DFT results

Calculations on an O atom (bonded to 4 In; to 3 In and 1 Ga without the defect; 2.97 Å from the defect) at interstitial H (charge -1; as H on metal; nearest metals In at 1.7 Å, Zn at 2.7 Å, In at 2.7 Å, Zn at 3.9 Å and Ga at 3.9 Å) in amorphous InGaZnO4 of low density (5.53 g/cm³) with r2SCAN (remark: such values missed their lab check; a learned potential made the glass; usually not the lowest form at this charge; includes a lasting rearrangement of the glass) yield a ¹⁷O quadrupolar coupling constant C_Q of -3.41 MHz and a quadrupolar asymmetry of 0.06.